Computed values

DFT (PBE) predicts that Mg6SbPAs2 (Fmm2, No. 42) (remark: doubtful: it includes the strain energy of another functional's geometry) has an energy of mixing from Mg3PAs and Mg3SbAs in the Pm structure of -3.085 meV/atom.